DFT results

With r²SCAN+rVV10 with HSE06 band edges, we obtain for a Ge vacancy in Ge4 Se9 [No. 29] (4a position (0.17, 0.81, 0.92), optimal growth conditions for forming this defect) (remark: further charges may be stable) an E_form at the VBM (q = 0) of 1.25 eV, an E_form at the VBM (q = -1) of 2.77 eV and an E_form at the VBM (q = -2) of 4.32 eV.

Calculations on a Cl-for-O substitution in Bi2 La4 O9 [No. 1] (on the 1a site, fractional coordinates 0.17, 0.6, 0.58) with HSE06 hybrid DFT yield an ε(+/-) − E_v of 2.42 eV and an E_c − ε(+/-) of 1.18 eV.

With r²SCAN with HSE06 band edges, we obtain for a Si interstitial in Ca6 K2 O15 Si4 [No. 13] a ZPL (e⁻ capture at q = +4) of 4.23 eV, a d_FC (electron capture, initial charge state +4) of 3.10 eV, an average vibrational quantum for electron capture by a centre of charge +4 of 19 meV, a lower bound to the Huang-Rhys S factor for electron capture at a centre in charge state +4 of 161.6, a classical CC-diagram barrier to nonradiative electron trapping by a defect of charge +4 of 0.10 eV and an emission peak energy for radiative electron capture in charge state +4 of 1.13 eV.

With r2SCAN meta-GGA, we obtain for Cr1 Cu1 Mn1 O4 (001) [No. 74] (terminated by 2 O over 2 Cr) a WF of 4.70 eV.

With r2SCAN meta-GGA, we obtain for a neutral Ir vacancy in Ca1 Cu3 Ir4 O12 [No. 204] (under iridium-rich conditions) a formation energy of the unrelaxed defect of 3.52 eV and a change in net magnetic moment of 3.6 μB.

With r²SCAN with HSE06 band edges, we obtain for a Mo interstitial in Ba1 Mo4 O16 P2 [No. 121] (remark: further charges may be stable) an ε(+/-) − E_v of 1.67 eV, an E_c − ε(+/-) of 1.54 eV, an ε(-/2-) − E_v of 2.68 eV and an E_c − ε(-/2-) of 0.53 eV.

With r2SCAN meta-GGA, we obtain for Si as a dilute alloying solute in Mn6 Sc1 Sn6 [No. 191] (remark: it replaces Sn) a dissolution energy at saturation of 0.58 eV and a volume difference relative to the pure host of -12.2 Å³ per solute atom.

Calculations on the (110) surface of Fe3Co [Cmcm] (ending in FeCo over 2 Fe) with r2SCAN meta-GGA yield a local moment on the iron atoms nearest the surface of 3.05 μB and a local moment on the cobalt atoms nearest the surface of 1.99 μB.

Calculations on the N-vacancy pair (N_P–V_In) in zincblende indium(III) phosphide with HSE06 hybrid DFT (remark: N_P–v_In can rearrange into a lower defect; v_In can rearrange into a lower defect) yield a binding energy of the complex for N_P^{0} + V_In^{2-} -> (N_P–V_In)^{2-} (energy released on pairing) of 0.21 eV and a binding energy of the complex for N_P^{0} + V_In^{3-} -> (N_P–V_In)^{3-} (energy released on pairing) of 0.28 eV.

With r2SCAN meta-GGA, we obtain for cadmium germanium nitride (101) [No. 122] (terminated by half a plane of N over Cd) a displacement of surface nitrogen atoms away from the middle of the slab of 0.09 angstrom.

With r2SCAN meta-GGA, we obtain for Pd1 Si3 Sr1 (100) [No. 107] (terminated by Pd1 Si3 Sr1 over Pd1 Si3 Sr1) a specific surface energy of 0.87 J/m^2.

Calculations on GaS [P-6m2] with r²SCAN+rVV10 with HSE06 band edges yield a p-type pinning energy E_pin(p) − E_VBM of -0.10 eV and an E_C − E_F at the n-type dopability limit of -0.28 eV.

With r2SCAN meta-GGA, we obtain for Au2 Ir1 La4 Pt1 (10-1) [No. 10] (terminated by La2IrAu over La) a WF of 3.01 eV.

With HSE06 hybrid DFT, we obtain for a Pr-for-Sr substitution in Al1 Ga1 Se5 Sr2 [No. 36] (on the 4a site, fractional coordinates 0, 0.12, 0.38) (remark: 4f levels left out) an ε(+/0) − E_v of 2.24 eV and an E_c − ε(+/0) of 0.03 eV.

Calculations on lead aluminate (010) [No. 40] (terminated by half a plane of O over Pb) with r2SCAN meta-GGA yield a specific surface energy of 1.19 J/m^2.

With HSE06 hybrid DFT, we obtain for a Se vacancy in Ag3 Nb1 S2 Se2 [No. 35] an ε(0/-) − E_v of 2.25 eV and an E_c − ε(0/-) of 0.03 eV.